Simulation summary

Crystal  Space group  Method  Enthalpy of formation [eV/atom]
GeTa2O7  C2/c  r²SCAN+rVV10  -2.72
Ge2 In2 Te5  #1  r²SCAN+rVV10  -0.23
cobalt monogermanide  #62  r2SCAN  -0.11
Hf1 Sc2 Si1  #12  r2SCAN  -0.47